Computed values

When FeCoPt in Imm2 is calculated with SevenNet-0 (machine-learned potential), the volume is 12.9 Å³ per atom.

We ran SevenNet-0+D3(BJ) (machine-learned potential) on monoclinic Sr2CdTeO6 in #12 and found that its volume is 14.0 Å³ per atom.

We ran GGA-PBEsol on monoclinic Sr4Zn2SbP3 in #8 and found that its volume is 26.0 Å³ per atom.

We ran r²SCAN on Cd2TeSe in Pmc21 and found that its volume is 32.0 Å³ per atom.

We ran HSE on NbMoCr2C2 in P4mm and found that its volume is 11.0 Å³ per atom.

We ran vdW-DF-cx on orthorhombic Ti2NbNi3Cu3Al3 in #44 and found that its volume is 13.0 Å³ per atom.

We ran r²SCAN+rVV10 on YNiF5 in C2/c (remark: not the ground state) and found that its volume is 14.1 Å³ per atom.

We ran MACE-MPA-0 (machine-learned potential) on hexagonal SrAuAs in #187 and found that its volume is 25.9 Å³ per atom.